Calculated properties

PBEsol gives the (100) surface plane of ScCo2Si2 (scandium cobalt silicide) [No. 139] (5.6 Å slab) an average nearest-neighbor distance of 2.328 Å, a geometric slab thickness excluding atomic radii of 3.932 Å and a shortest interatomic distance d_min of 2.176 Å.

LDA predicts that the (100) surface plane of YAg2 intermetallic [No. 139] (5.4 Å slab) has an average nearest-neighbor distance of 2.907 Å, a geometric slab thickness excluding atomic radii of 3.584 Å and a shortest interatomic distance d_min of 2.892 Å.

PBEsol gives the (110) surface plane of NbAs2 (niobium diarsenide) [No. 139] (9.6 Å slab) an average nearest-neighbor distance of 2.629 Å, a geometric slab thickness excluding atomic radii of 7.395 Å and a shortest interatomic distance d_min of 2.543 Å.

PBE gives a (10-10) surface slab of ZrN (zirconium nitride) (thickness ≈ 8 Å, Ti substituted for the outermost Zr) an average nearest-neighbor distance of 2.204 Å, a thickness excluding van der Waals radii of 6.532 Å and a nearest-neighbor distance between a substituted site and the rest of the film of 2.130 Å.

PBE gives a (001) surface slab of SrLaI4 (strontium lanthanum iodide) (thickness ≈ 9 Å, Se substituted for the outermost I) an average nearest-neighbor distance of 3.154 Å, a thickness excluding van der Waals radii of 8.107 Å and a nearest-neighbor distance between a substituted site and the rest of the film of 2.716 Å.

PBE gives a (001) film of CuAuSn (about 13 Å thick, with Si for the outermost Sn) an average nearest-neighbor distance of 2.636 Å, a thickness excluding van der Waals radii of 9.960 Å and a nearest-neighbor distance between a substituted site and the rest of the film of 2.523 Å.

PBE+D3(BJ) predicts that a sheet of ZrSnS4 [P2/m] (2 layers) has an average nearest-neighbor distance of 2.557 Å, a thickness excluding van der Waals radii of 8.743 Å and an average spacing between neighboring layers of 5.790 Å.

PBEsol gives CuPt-ordered InGaSb2 (11-20) (8.9 Å slab) an average nearest-neighbor distance of 2.686 Å, a geometric slab thickness excluding atomic radii of 7.626 Å and a shortest interatomic distance d_min of 2.635 Å.

PBE predicts that a (100) surface slab of LiNiP (lithium nickel phosphide) (roughly 8 angstroms thick, using the ordered phase's crystallographic axes, outermost lithium atoms replaced by cadmium) has an average nearest-neighbor distance of 2.352 Å, a thickness excluding van der Waals radii of 6.238 Å and a nearest-neighbor distance between a substituted site and the rest of the film of 2.654 Å.

PBE predicts that the (010) surface plane of WMo intermetallic [No. 65] (6.7 Å slab) has an average nearest-neighbor distance of 2.688 Å, a geometric slab thickness excluding atomic radii of 4.359 Å and a shortest interatomic distance d_min of 2.666 Å.

PBEsol predicts that the (100) surface plane of MnFeGaBi intermetallic [No. 31] (8.2 Å slab) has an average nearest-neighbor distance of 2.504 Å, a geometric slab thickness excluding atomic radii of 6.913 Å and a shortest interatomic distance d_min of 2.373 Å.

PBEsol predicts that the (001) surface of ZrTi4N5 [I4/m] (4.3 Å film) has an average nearest-neighbor distance of 2.071 Å, a geometric slab thickness excluding atomic radii of 2.254 Å and a shortest interatomic distance d_min of 2.053 Å.

PBE gives the (10-10) surface of BaCu [P63/mmc] (7.8 Å film) an average nearest-neighbor distance of 2.846 Å, a geometric slab thickness excluding atomic radii of 6.345 Å and a shortest interatomic distance d_min of 2.456 Å.

PBE gives the (110) surface of chalcopyrite AgGaSe2 [I-42d] (4.3 Å film) an average nearest-neighbor distance of 2.426 Å, a geometric slab thickness excluding atomic radii of 3.323 Å and a shortest interatomic distance d_min of 2.380 Å.

PBE+D3(BJ) gives a two-dimensional structure of Sb2Se3 (antimony selenide) [No. 62] (layer count 2) an average nearest-neighbor distance of 2.676 Å, a thickness excluding van der Waals radii of 11.22 Å and an average spacing between neighboring layers of 5.962 Å.

PBEsol gives the (110) surface plane of BaGe5 (barium germanide) [No. 74] (4.2 Å slab) an average nearest-neighbor distance of 2.626 Å, a geometric slab thickness excluding atomic radii of 3.086 Å and a shortest interatomic distance d_min of 2.484 Å.